DFT results

compound, system, method, remark, domain-wall energy per unit length (negative when stripes are favoured) [meV/Å], maximum polar displacement within a domain as a fraction of the single-domain value
uncharged 180° domain wall in a CuInP2S6-type monolayer of CuAlP2S6, "started between two rows of mobile ions, two walls per 2 cells", DFT-LDA, "not checked against measurements; the wall may be at a saddle, and functionals differ widely", -14.18, 1.05
"an uncharged 180° domain wall in an SnS-type monolayer of SnGeS2 (Ge and S above, Sn and S below)", "started between two rows, two walls per 6 cells", GGA-PBEsol, "not checked against measurements; the wall may be at a saddle, and functionals differ widely", 42.92, 0.97